PET-OMat-S (machine-learned potential) predicts that CoNi$_4$Si$_{10}$ (space group R$\bar{3}$m) ((0001)-plane biaxial strain: -1.2%) has a volume of 13.0 Å3/atom.

DFT (PBEsol) gives lutetium pyrosilicate (space group C2/m) a hole conductivity effective mass (directional harmonic mean) of 2.723 mₑ.